First-principles data

crystal & symmetry & system & theory & remark & result \\
\hline
Y$_4$SnPTe$_2$ & P2/m & neutral phosphorus-site vacancy, 32 atoms per supercell, pure elements as reference & PET-OMat-S (machine-learned potential) & - & formation enthalpy 4.0 eV \\
Ge$_2$SnN$_4$ & R3m & - & DFT-PBEsol & - & average volume per atom 11 Å³/atom \\
cadmium hexafluorozirconate & Fm-3m & (001) face, 8.4 Å thick layer & DFT-r2SCAN & - & CBM depth below vacuum 3.9 eV \\
W$_2$SnS$_4$Se$_2$ & Cm & sheet, N = 2 layers & HSE06@PBE & - & computed smallest valence-to-conduction band gap at the same k-point 0.946 eV \\
Sr$_3$Al$_2$Sn$_4$ & C2/m & gallium at the aluminum position, 1 out of 6 & DFT-PBEsol & - & substitution energy -0.1 eV \\
Au$_3$SnSb$_2$ & I4/mmm & (100) face, 8.0 Å thick layer & DFT-r2SCAN & - & E$_{surf}$ 0.7 J/m^2 \\
Ga5P3Sb2 & Imm2 & (010) surface, 10.1 Å film & r2SCAN+D3(BJ) & - & ionisation energy 4.8 eV \\
Zr4Au3In & P4/mmm & neutral Zr-on-In antisite, 32-atom cell & DFT-r2SCAN & - & electronic density of states near the Fermi level (within about 0.4 eV) 0.967 states/eV per atom \\
BaP$_2$O$_4$H$_4$ & Ccce & neutral barium-site vacancy, 44 atoms per supercell, pure elements as reference & HSE06+D3(BJ) & doubtful: it includes the strain energy of another functional's geometry & formation enthalpy 13.2 eV \\
RbScCr$_2$O$_8$ & C2/m & fluorine at the oxygen position (site 1 of 3), 1 out of 24 & DFT-r2SCAN & - & lattice constant a 9.043 Å; cell parameter along the b axis 5.616 Å; cell parameter along the c axis 8.107 Å; mean dopant–nearest-neighbour distance 1.824 Å; lattice volume change on a per-atom basis 0.082 % \\
ordered Cd$_{0.75}$Zn$_{0.25}$S$_{0.75}$Se$_{0.25}$ & Cm & gallium at the zinc position, 1 out of 4 & DFT-r2SCAN & - & substitution energy 1.3 eV \\
ordered La$_4$As$_{2.5}$P$_{0.5}$ & I-4 & potassium at the lanthanum position (9-fold site), 1 out of 16 & DFT-HSE06 & doubtful & substitution energy 1.4 eV \\
W3S4TeSe & Imm2 & - & SG4 & doubtful: it includes the strain energy of another functional's geometry & ΔE$_f$ -0.7 eV/atom \\
Sc$_2$Ir & Fd-3m & ruthenium at the iridium position, 1 out of 8 & vdW-DF-cx & - & electronic density of states near the Fermi level (within about 0.4 eV) 0.815 states/eV per atom \\
La$_4$MgIn$_3$ & R-3m & - & PET-MAD-S 1.6 (machine-learned potential) & - & average volume per atom 31 Å³/atom \\
Zr5Ru4Ni & P4/mmm & (101) surface, 9.5 Å film & DFT-HSE06 & doubtful & electronic density of states near the Fermi level (within about 0.2 eV) 0.514 states/eV per atom \\